First-principles data

Task: estimate the PBE result for the neutral silicon vacancy (site 1 of 2) in ordered Ge₀.₂₅Si₀.₇₅O₂ in Cmmm (calculated in a cell of 24 atoms).
Answer: mean outward shift of the defect site's first shell of neighbours 0.124 Å and largest shift of a host atom 0.172 Å